Au2 Ba1 Ge1 Se2 Te2 in C2 | r2SCAN+rVV10 | nearest-neighbour Ge–Se distance 2.39 Å | nearest-neighbour Au–Se distance 2.48 Å | nearest-neighbour Au–Te distance 2.60 Å | nearest-neighbour Ba–Se distance 3.43 Å
Cd<sub>2</sub>KF<sub>6</sub> in P-31m, no. 162 | r²SCAN | saturation magnetisation μ_0M_s 0.072 T | Fermi-level spin polarization -100 %
Cs<sub>3</sub>Br<sub>2</sub>F in Cmcm, no. 63 | r2SCAN+rVV10 | E above hull 49 meV/atom | E<sub>coh</sub> 3.33 eV per atom | theoretical density 4.12 g/cm^3
FeBa<sub>2</sub>TeO<sub>6</sub> in C2/m, no. 12 | r2SCAN+U | average Bader volume per Ba atom 22.7 Å³ | average Bader volume per Fe atom 9.3 Å³ | average Bader volume per Te atom 8.3 Å³ | average Bader volume per O atom 13.4 Å³
PaNa<sub>7</sub>O<sub>6</sub> in R3, no. 146 | r²SCAN | conduction-band density-of-states effective mass 0.63 m₀ | CB effective density of states at 300 K 1.3e+19 per cm³ | energy separation between the two lowest conduction bands 0.47 eV | hole eff. mass 4.6 m₀ | effective hole mass for density of states calculations 12 m₀ | N<sub>V</sub> (300 K) 1e+21 per cm³
Sn<sub>6</sub>In<sub>2</sub>Ba in Immm, no. 71 | r²SCAN | heat of formation -0.10 eV per atom
C<sub>11</sub>H<sub>10</sub>AgF<sub>3</sub>N<sub>6</sub>O<sub>3</sub>S in P-1, no. 2 | r2SCAN+rVV10 | nearest-neighbour C–H distance 1.08 Å | nearest-neighbour C–N distance 1.33 Å | nearest-neighbour C–F distance 1.34 Å | shortest N–N distance 1.35 Å | nearest-neighbour O–S distance 1.45 Å | nearest-neighbour Ag–N distance 2.24 Å
Cu<sub>6</sub>Sc<sub>5</sub>Y in Immm, no. 71 | r²SCAN | C<sub>11</sub> 147 GPa | C<sub>12</sub> 68.2 GPa | C<sub>13</sub> 59.8 GPa | C<sub>22</sub> 138 GPa | C<sub>23</sub> 67.6 GPa | C<sub>33</sub> 142 GPa